DFT results

Calculations on a surface Rh atom (bonded to 9 Rh, and to N of the adsorbate; 0.1 Å above the adsorbate-free surface's top heavy atom) beside intact adsorbed MeNH2 on Rh(111) (clean surface) (coverage 1.01 per nm²) with r²SCAN on r²SCAN+rVV10 geometries yield a ground-state Bader charge of Rh of 0.11 e and a Rh Bader charge (core-hole state, incl. hole charge) of -0.02 e.